TiWSi (space group P-62m), (20-21) surface | r²SCAN | surface energy per unit area: 2.5 J m-2
tetragonal Ag₂ZnSnTe₄ (1 0 0) surface (space group I-4) | r²SCAN | surface energy per unit area: 0.4 J m-2
Li2BaPt3 (space group P6/mmm), (0001) surface | r²SCAN | surface energy per unit area: 1.0 J m-2
cubic Mg₂AgAl (2 1 1) surface (space group Fm-3m) | r²SCAN | surface energy per unit area: 0.8 J m-2
cubic Ga₄AsP₃ (3 1 1) surface (space group P-43m) | r²SCAN | surface energy per unit area: 1.1 J m-2
Sc5O7 (space group C2/m), (20-1) surface | r2SCAN+rVV10 | surface energy per unit area: 1.4 J m-2
orthorhombic ScC (0 0 1) surface (space group Pnma) | GGA-PBEsol | surface energy per unit area: 2.0 J m-2
TlCu2O2 (space group Pbcm), (010) surface | r²SCAN | surface energy per unit area: 0.1 J m-2
cubic Mo₃Zn₃N (1 1 0) surface (space group Fd-3m) | GGA-PBEsol | surface energy per unit area: 2.3 J m-2
monoclinic NaGeSbO₅ (1 0 0) surface (space group C2/c) | r2SCAN+rVV10 | surface energy per unit area: 1.3 J m-2
hexagonal PdTl (21-30) surface (space group P6₃/mmc) | r²SCAN | surface energy per unit area: 0.7 J m-2
monoclinic CaBi₂O₄ (1 0 -1) surface (space group C2/c) | r²SCAN | surface energy per unit area: 0.3 J m-2
tetragonal EuZn₂Sn₂ (1 0 0) surface (space group P4/nmm) | r2SCAN+rVV10 | surface energy per unit area: 0.8 J m-2
ZrBe2 (space group P6/mmm), (0001) surface | r²SCAN | surface energy per unit area: 2.2 J m-2
tetragonal SrZnBi₂ (1 1 6) surface (space group I4/mmm) | r2SCAN+rVV10 | surface energy per unit area: 0.7 J m-2
cubic Ba₃SrO₄ (3 1 0) surface (space group Pm-3m) | r²SCAN | surface energy per unit area: 0.6 J m-2
cubic NdCu₄Ag (1 1 1) surface (space group F-43m) | r2SCAN+rVV10 | surface energy per unit area: 1.6 J m-2
Hf8C2O (space group C2/m), (100) surface | r²SCAN | surface energy per unit area: 2.1 J m-2
tetragonal RuIn₂ (1 0 0) surface (space group P4/mmm) | r²SCAN | surface energy per unit area: 1.1 J m-2
tetragonal Bi₂OSe₂ (0 0 1) surface (space group P4/nmm) | r2SCAN+D4 | surface energy per unit area: 0.2 J m-2
triclinic RbNbO₃ (0 1 -1) surface | r²SCAN | surface energy per unit area: 0.3 J m-2
orthorhombic CsSbTeO₆ (0 1 1) surface (space group Imma) | r²SCAN | surface energy per unit area: 0.9 J m-2
tetragonal Ta₅Mo₄Fe (1 1 0) surface (space group P4/mmm) | r²SCAN | surface energy per unit area: 2.8 J m-2
hexagonal Ta₃SiC₂ (10-10) surface (space group P6₃/mmc) | r²SCAN | surface energy per unit area: 1.7 J m-2